Simulation summary

crystal  symmetry  case  method  remark  result
Pu2InGe  P4/mmm  -  DFT (LDA)  not the ground state  N(E) within ~0.4 eV of EF 2.334 states/eV per atom; maximum zone-centre phonon frequency ω_max of the modelled cell 163.7 1/cm; maximum spin magnetic moment on a single atom 5.036 μ_B
hexagonal Na2AgAuSe2  P-6m2  on the lattice of Na2AgAuTe2  DFT-HSE06  -  N(E) within ~0.2 eV of EF 0.035 states/eV per atom
Co3CuSe4S4  C2/m  -  r²SCAN+rVV10  -  mean atomic volume 16.7 Å3/atom
tetragonal RbCuMnTe2  I-4m2  -  HSE12s  -  calculated VBM–CBM gap 2.02 eV
trigonal HgBi2  P-3m1  -  DFT-HSE06  doubtful: it relaxed to a cell whose proportions differ from the given one's by over 8%  mean atomic volume 34.4 Å3/atom
CuIr7  Fm-3m  -1% biaxial strain in the (001) plane  HISS+SOC  -  calculated VBM–CBM gap 0.00 eV
monoclinic Pd3Au2In2  C2/m  -  PBEsol+DMFT  -  calculated VBM–CBM gap 0.00 eV
C2H7ClN4O4Te  P-1  -  rVV10  -  mean atomic volume 11.5 Å3/atom